DFT results

Al7InN4P4 (Cm) by PBE => average nearest-neighbor distance around In (CN = 2) 2.191 angstrom, average nearest-neighbor distance around Al (CN = 2) 1.971 angstrom